Calculated properties

r2SCAN run on F5LuSr [C2/c, No. 15] finished: ⟨d⟩ from the Lu site to its 8 NNs = 2.233 angstrom
r2SCAN run on Lu2Bi4O9 [C2/m] finished: ⟨d⟩ from the Lu site to its 8 NNs = 2.377 angstrom